crystal	space group	case	method	remark	result
B_W defect 3.1 Å beneath the Si-terminated surface of tetragonal WSi₂(112)	-	relaxed B position: off-site	r²SCAN+rVV10 on rescaled rev-vdW-DF2 geometries	the same calculation in rev-vdW-DF2 missed its lab check on pure metals; a host atom moved far off its site; metastable, as the impurity lies lower away from the site	substitution energy E_sub with BH₃ gas minus 3/2 H₂ as the B reservoir and solid W as the W reservoir 2.50 eV; ΔE_seg (this site minus the equivalent site at 5.1 Å depth) -1.41 eV
one F atom replacing one O atom in amorphous In-Zn oxide (In:Zn atomic ratio 2:1)	-	site average	r2SCAN	a learned potential made the glass; not checked against measurements	energy change on filling the oxygen vacancy from ½F₂ (charge +2 before and +1 after, Fermi level at the conduction band edge, negative if favourable) -3.84 eV
gaseous MoCpBr2	-	name: dibromo(cyclopentadienyl)molybdenum	binary-encounter-Bethe (BEB) theory on Hartree-Fock orbitals with an ωB97M-V threshold	not checked against measurements; Hartree-Fock's electronic state may differ from DFT's	total electron ionization cross section at 50 eV 21.8 Å²; total electron ionization cross section at 70 eV 22.6 Å²; total electron ionization cross section at 100 eV 21.7 Å²; total electron ionization cross section at 200 eV 16.9 Å²; total electron ionization cross section at 500 eV 9.75 Å²; total electron ionization cross section at 1000 eV 5.88 Å²
(2×1) phase of H on Ge(100) with all dimers doubly occupied (one H per dimer atom)	-	ordered monolayer of the alkene C10H20 (Ge-H* + R-CH=CH2 → Ge-CH2CH2R*, R = octyl), molecular coverage 3.13 nm⁻², 1 per periodic cell	BEEF-vdW on rev-vdW-DF2 geometries	this kind of calculation missed its lab check; such changes were mostly too negative	ΔΦ (vacuum level shift, no band bending) -0.69 eV
InGaZnO₄ (amorphous, quench rate = 3 K/ps)	-	24 In atoms, sample 4, generated by quenching, no defect introduced	r²SCAN with semicore states	such values missed their lab check, which had only other elements; a learned potential made the glass	average absolute nuclear quadrupole coupling constant C_Q of ¹¹⁵In across all sites 230 MHz; average absolute nuclear quadrupole coupling constant (C_Q) of ¹¹⁵In for the 4 sites with 5-fold oxygen coordination 267 MHz; average absolute nuclear quadrupole coupling constant (C_Q) of ¹¹⁵In for the 20 sites with 6-fold oxygen coordination 222 MHz
gas-phase reaction GaCl3(NMe3) → GaCl3 + NMe3	-	-	a collision-limit estimate on ωB97M(2)//PBE0-D3(BJ)	not checked against measurements	upper-limit estimate of log10(k∞ / s⁻¹) at T = 200 °C 0.5; upper-limit estimate of log10(k∞ / s⁻¹) at T = 300 °C 3.7; upper-limit estimate of log10(k∞ / s⁻¹) at T = 400 °C 5.9
amorphous Ga2O3	-	O atom (neighbours Ga at 1.82 Å (which has 3 O), Ga at 1.87 Å (5 O), Ga at 1.89 Å (5 O); 3.2 Å from the defect) at an O vacancy (charge +1; the missing O was bonded to 3 Ga; nearest metals Ga at 1.8 Å, Ga at 1.9 Å, Ga at 2.2 Å, Ga at 3.4 Å and Ga at 3.5 Å)	HSE06 on r²SCAN geometries	a learned potential made the glass; this form is never the stable one in HSE06	integrated s spin density within the atom's PAW sphere 0.006 electrons; p-orbital spin population in the atom's PAW sphere 0.036 electrons
thermal ALD of RhAl on Al/Rh-terminated RhAl(110) from [RhCl(CO)2]2, then Al(N(CH3)2)3, then H2	-	doses: 10 Pa for 2 s then 100 Pa for 10 s then 100 Pa for 10 s, with 5 s purges	a mean-field microkinetic model on rev-vdW-DF2 (worse than guessing on published processes)	this model missed its lab check; growth from the precursor alone may be false; the model has no sink for the precursor's carbon, so any that stays limits growth; unlimited, CVD-like growth from an endless supply of gas, off the film's composition, with solid C favoured; the amount may depend on the film's assumed reach	net growth per cycle of aluminum at a deposition temperature of 300 °C 82 atoms/nm²; net growth per cycle of rhodium at a deposition temperature of 300 °C 50 atoms/nm²
(2×2)-O/Ru(0001) (1/4 ML O, hcp) with an additional 4.0 Cl nm⁻² adsorbed	-	in-plane supercell area: 1.01 nm2	r²SCAN+rVV10	a rebuilt layer, which a real surface needn't reach; this method missed its lab check on level shifts	vacuum level relative to the Fermi level 5.31 eV; change in work function from the unmodified surface 0.03 eV
gaseous SnBrI3	-	name: bromotriiodotin	binary-encounter-Bethe (BEB) theory on Hartree-Fock orbitals with an ωB97M-V threshold	not checked against measurements	total electron ionization cross section at 70 eV 21.7 Å²; total electron ionization cross section at 100 eV 19.9 Å²; total electron ionization cross section at 200 eV 14.4 Å²; total electron ionization cross section at 500 eV 7.87 Å²; total electron ionization cross section at 1000 eV 4.63 Å²
gas-phase dissociative ionization e⁻ + SnH(OMe)2 → Sn(OMe)2 + H⁺ + 2 e⁻	-	-	B2GP-PLYP-D3(BJ)//ωB97X-D3(BJ)	not checked against measurements	0 K thermochemical threshold energy 14.34 eV
reaction Mo(CH2CHCH2)Cp(CO)2* → MoCp(CO)2* + CH2CHCH2* on Mo(110) precovered with 11.4 H per nm²	-	periodic surface cell of 1.75 square nanometres	harmonic transition-state theory on RPBE//rev-vdW-DF2	an adsorbed state may be short-lived; the path may rise further; only an estimate, as no saddle converged; may be too fast, as any rise to the separated fragments isn't counted	base-10 logarithm of the forward reaction rate constant in s⁻¹ at 200 °C 10.8; base-10 logarithm of the forward reaction rate constant in s⁻¹ at 300 °C 11.2; base-10 logarithm of the forward reaction rate constant in s⁻¹ at 400 °C 11.6
α-quartz silica	-	vacant oxygen site neighboring a phosphorus-for-silicon substitution, total spin moment of 1 μB in the +2 charge state and 0 μB in the +1 charge state, with a metastable structure in the +1 charge state	HSE06	such values missed their lab check	reorganization energy in charge state +2, from the optimized geometry of charge state +1 1.73 eV; S (q = +2, from the q = +1 geometry) 33; effective phonon frequency ħΩ for charge state +2 in the +2/+1 configuration coordinate diagram 46 meV; reorganization energy in charge state +1, from the optimized geometry of charge state +2 1.98 eV; S (q = +1, from the q = +2 geometry) 34; effective phonon frequency ħΩ for charge state +1 in the +2/+1 configuration coordinate diagram 52 meV
O vacancy with added H near the interface of amorphous HfO2 on monolayer WSe2	-	2.0 Å deep in a-HfO₂, measured from interface 1	r²SCAN+rVV10	one site in one model; the defect moves or rebonds away from this site; includes a wider rearrangement of the stack; a lower structure may be missing; not checked against measurements	binding energy (positive if bound) relative to interstitial H 5.3 Å into the amorphous HfO2 (Fermi level at the CBM of monolayer WSe2) 1.99 eV
polar o-HfO₂ with 18.8% of the cations replaced by Ce	-	σ = 0, single SQS configuration, Hf₂₆Ce₆O₆₄	HSE06	not checked against measurements	a-axis lattice constant 5.301 Å; unit-cell edge b 5.116 Å; c lattice parameter 5.141 Å
RuAl film grown by thermal ALD from sequential Ru₃(CO)₁₂ and AlH(CH₃)₂ exposures, in that order, on Al-terminated RuAl(100)	-	doses: 10 Pa for 2 s then 100 Pa for 10 s, with 5 s purges	a mean-field microkinetic model on rev-vdW-DF2 (worse than guessing on published processes)	this model missed its lab check; growth from the precursor alone may be false; the model has no sink for the precursor's carbon, so any that stays limits growth; some by-products' volatility is assumed; no growth of RuAl, with solid C favoured; that may be false, as this functional puts deposition too far uphill	net growth per cycle of aluminum at a deposition temperature of 100 °C 0.00 atoms/nm²; net growth per cycle of ruthenium at a deposition temperature of 100 °C 0.00 atoms/nm²
orthorhombic Zr₅Pd₉P₇	No. 38	r2SCAN-relaxed structure, a < c < b	PBEsol + Boltzmann transport with a constant mean free path	the same calculation in r2SCAN missed its lab check; a component's sign depends on the scattering that is assumed	initial slope dρ_H/dB of the ordinary Hall resistivity for B ∥ a at 295 K (negative if electron-like) 6.20 ×10⁻¹⁰ m³/C; ordinary Hall coefficient for B ∥ b and ωcτ ≪ 1 at 295 K (RH < 0 for electrons) -3.59 ×10⁻¹⁰ m³/C; weak-field ordinary Hall constant at 295 K for a c-axis field (positive if hole-like) 36.4 ×10⁻¹⁰ m³/C; orientationally averaged weak-field ordinary Hall coefficient at 295 K 13.0 ×10⁻¹⁰ m³/C
θ-copper dialuminide	No. 140	tungsten-for-copper substitution	PBEsol	not checked against measurements	relaxation volume ΔV_rel 9.7 Å³; rate of change of formation energy with (001) in-plane biaxial tensile strain -96 meV/%; ∂E_form/∂ε for [100] uniaxial loading with free lateral relaxation, tensile strain positive -32 meV/%
an O vacancy with added F near the interface of amorphous Al2O3 on amorphous InGaZnO4	-	1.5 Å into the amorphous InGaZnO4 from interface 1	HSE06	one site in one model; a nearby site is lower; a lower state of another sort isn't counted; a lower structure may be missing; includes a wider rearrangement of the stack; not checked against measurements	EB, positive when bound, relative to interstitial F 6.3 Å deep in amorphous InGaZnO₄, EF = E_CBM of amorphous InGaZnO₄ 2.09 eV
the gas-phase dissociative electron attachment e⁻ + CrOCl3 → CrCl3⁻ + O	-	-	r²SCAN-D4//ωB97X-D3(BJ)	not checked against measurements	0 K thermochemical threshold energy 1.41 eV
B-tantalum pentoxide	-	silver interstitial defect, chemical potentials referenced to the elemental phases	rev-vdW-DF2 with HSE06 band edges	a lower state may be missing; not checked against measurements	formation energy ΔEf with the Fermi level at the center of the bandgap 1.70 eV; most stable charge state with the Fermi level at midgap 1 e
second transition state in the aqueous cleavage of the In-O bond of In(OH)2(H2O)-OZn(OH)(H2O)2 (a cluster model of an oxide of In, Ga, Zn or Sn, such as IGZO or ITO) by F⁻	-	3 further explicit waters, etchant at 1 mol/L, a path on which the metal first binds the new group; at this point: In-O breaks	ωB97M-V/SMD//B3LYP-D4	-	Wiberg bond index of the In–O bond to the leaving group 0.08; IAO partial charge of the central In 1.61 e; intrinsic atomic orbital (IAO) charge of the departing oxygen -1.06 e
In in place of one Si atom in the top plane of the Si-terminated NiSi2(111) surface	-	-	BEEF-vdW on rescaled rev-vdW-DF2 geometries	the same calculation in rev-vdW-DF2 missed its lab check on pure metals	substitution energy E_sub with InH₃ gas minus 3/2 H₂ as the In reservoir and solid Si as the Si reservoir -2.21 eV; ΔE_seg (this site minus the equivalent site at 4.6 Å depth) -1.16 eV
metathesis reaction Al(CH₃)₂Cl + Zn(C₂H₅)₂ → Al(C₂H₅)(CH₃)Cl + Zn(C₂H₅)(CH₃) in the gas phase	-	-	collision-limit rate theory on ωB97M-V//ωB97X-D3(BJ)	not checked against measurements; no saddle was found, and the real rate may be far lower	upper limit to log₁₀ k at 100 °C (high-pressure limit, k in cm³ molecule⁻¹ s⁻¹) -9.6; upper limit to log₁₀ k at 200 °C (high-pressure limit, k in cm³ molecule⁻¹ s⁻¹) -9.6; upper limit to log₁₀ k at 300 °C (high-pressure limit, k in cm³ molecule⁻¹ s⁻¹) -9.5; upper limit to log₁₀ k at 400 °C (high-pressure limit, k in cm³ molecule⁻¹ s⁻¹) -9.5
the gas-phase reaction IrF6 + SiH4 → IrHF5 + SiH3F	-	-	ωB97M(2)//PBE0-D3(BJ)	not checked against measurements	ΔH_298K for the reaction -127.9 kJ mol⁻¹
gaseous SnH3(OMe)	-	-	PBE0-D3(BJ)	-	shortest Sn-H distance, centre to ligand 1.700 Å; maximum centre–ligand Sn–H bond distance 1.711 Å; central-atom-to-ligand Sn-O distance 1.970 Å; IAO charge on the central Sn 0.95 e; Bader charge of the central Sn atom 1.67 e
amorphous Al₂O₃ film surface with an areal OH density of 7.2/nm²	-	reaction MoCl5 → MoCl4* + Cl* at a full inhibitor layer of CF3C2H4SH (bound by CF3C2H4SH + OH* → C3H4SF3* + H2O; 2.7 per nm²), less one molecule per cell,, surface cell area 1.11 nm², p = 10 Pa	transition-state theory on optB88-vdW//r²SCAN+rVV10	not checked against measurements; from a constrained structure, not a true saddle; one patch of a glass that a learned potential made; the slab has a lower form; with estimated vibrations	log10[k(400 °C)/s⁻¹] for the adsorbed precursor state reacting 2.0
OH-terminated wz-CoO(0001), 5.7 bridge-bonded OH per nm², a model for cobalt's native oxide	-	reaction [C5H7O2]* + Ru(tmm)(CO)3 → [C5H7O2]Ru(tmm)(CO)2* + CO (Ru(tmm)(CO)3 = tricarbonyl(trimethylenemethane)ruthenium) at a full inhibitor layer of acetylacetone (enol) (bound by Hacac + OH* → C5H7O2* + H2O; 2.8 per nm²), less one molecule per cell,, 1.40 nm² periodic slab model	r²SCAN+rVV10	-	transition-state Ru–O distance (reacting atoms) 2.95 Å; transition-state Ru–C distance (reacting atoms) 3.35 Å
Rh(111) under a methylated silica monolayer that faces it with 2 methyl groups and 2 hydroxyl groups per Si8O12 cell	-	model of a low-dielectric-constant material	RPBE+D4	not checked against measurements; an idealized interface; its dispersion energy is unsure	work of adhesion per unit area 0.378 J/m^2
beta-silicon nitride	No. 176	oxygen-for-nitrogen substitution neighboring a magnesium-for-silicon substitution, charge 0, spin 1/2, on the N site with 3 Si at a mean 1.74 Å, about C1 symmetry, nucleus: N with 2 Si at 1.74 Å and 1 Mg at 2.00 Å, with the most spin	r²SCAN on HSE06 geometries	in a test radical the isotropic part was over 25% off the all-electron value	isotropic hyperfine parameter A_iso of ¹⁴N 42.5 MHz; axial part b of the ¹⁴N hyperfine interaction (A∥ = a_iso + 2b) 33.8 MHz
zb-GaN:Ca,Hf with Ca on 16.7% and Hf on 16.7% of cation sites	-	σ = 0, single SQS configuration, Ga₃₂Ca₈Hf₈N₄₈	r²SCAN+rVV10	not checked against measurements	a-axis lattice constant 4.683 Å
amorphous In-Ga-Zn oxide (In:Ga:Zn = 1:3:6)	-	O atom (bonded to 1 In, 1 Ga and 1 Zn; to 1 In, 1 Ga and 2 Zn without the defect; 1.62 Å from the defect) at interstitial H (charge -1; as a hydroxyl; nearest metals Zn at 2.4 Å, Zn at 2.4 Å, Zn at 2.6 Å, Ga at 2.7 Å and Ga at 2.8 Å)	LAK on r²SCAN geometries	such values missed their lab check; a learned potential made the glass; metals trap two of the electrons, and in HSE06 such forms are almost never as stable as charge +1; includes a lasting rearrangement of the glass; the sign means little, as η is near 1	¹⁷O quadrupole coupling constant (C_Q) 3.54 MHz